Simulation summary

CuMg2GaS4 [I-42m]; r2SCAN; powder d 1.80 pm/V; largest d with pump and harmonic polarised alike 2.46 pm/V; Miller ratio 0.024 pm/V
Ag3SbSe4 [I-42m]; r²SCAN with spin–orbit coupling (remark: The undoped crystal's own electrons and holes change the coefficient by 10 μV/K or more up to 10¹⁹ per cm³ at 300 K, up to 10²⁰ at 600 K and up to 10²⁰ at 900 K, and the second set's often at heavier doping and lower temperature too. Those values, of which some even have their sign reversed, hang on the gap, and on giving electrons and holes the same relaxation time. r2SCAN can close a real gap. HSE06 gives these bands a gap of 0.45 eV); undoped Seebeck coefficient (300 K) -63 μV/K; undoped Seebeck coefficient (600 K) -48 μV/K; undoped Seebeck coefficient (900 K) -35 μV/K
ordered Cs0.125Rb0.5K0.375I [R-3m]; r²SCAN+rVV10; vibrational free energy (50 K) 9 meV/atom; vibrational free energy (100 K) -3 meV/atom; vibrational free energy (200 K) -43 meV/atom; vibrational free energy (298 K) -96 meV/atom; vibrational free energy (600 K) -302 meV/atom; vibrational free energy (1000 K) -635 meV/atom
PbZrO3 [R-3], at 300 K; r²SCAN+rVV10; lattice thermal conductivity (a) 6.8 W/(m K); lattice thermal conductivity (b) 6.8 W/(m K); lattice thermal conductivity (c) 1.6 W/(m K); vs experiment: PbZrO3 (Pbam): thermal conductivity = 0.0136 W/(cm K) (ceramic, 345.2 K, 74.5% dense, measured in vacuum)
La3YO6 [R-3]; r2SCAN; vibrational free energy (50 K) 50 meV/atom; vibrational free energy (100 K) 48 meV/atom; vibrational free energy (200 K) 36 meV/atom; vibrational free energy (298 K) 15 meV/atom; vibrational free energy (600 K) -88 meV/atom; vibrational free energy (1000 K) -283 meV/atom
Ta4N5 [I4/m], at 600 K; r2SCAN; cubic forces at classical thermal displacements percent of harmonic 19; four phonon percent of heat carrying phonons scattering 14; tunnelling percent of conductivity 4
TiSn2O4 [P42/mbc], at 300 K; r2SCAN; median speed (heat carriers along the best direction) 2.2 km/s; median lifetime (heat carriers along the best direction) 5.1 ps
AgInTeS [Cc]; r²SCAN and r²SCAN+rVV10; electronic permittivity 8.27; ionic permittivity 3.06; refractive index 2.88; birefringence 0.056; reflectance below the gap 0.234; electronic polarisability 19.2 Å³ per formula unit